Simulation summary

Crystal, System, Functional, Remark, "Ga 1s binding energy shift without final-state effects, relative to the Ga average in the defect-free film [eV]", "Ga 1s BE shift (initial state only, same atom, defective minus pristine) [eV]"
a-InGaZnO₄ cooled at a rate of 3 × 10¹² K/s, "Ga atom (bonded to 5 O; 2.29 Å from the defect) at an O vacancy holding one H (charge +1; as H on metal; the missing O was bonded to 2 Ga and 2 Zn; nearest metals Zn at 1.6 Å, Zn at 2.2 Å, Ga at 2.3 Å, Ga at 2.6 Å and Ga at 3.5 Å)", r2SCAN, "not checked against measurements; a learned potential made the glass; without the cell's charged background, about 0.2 eV higher per unit of positive charge; with the core hole its sign may differ", -0.01, 0.06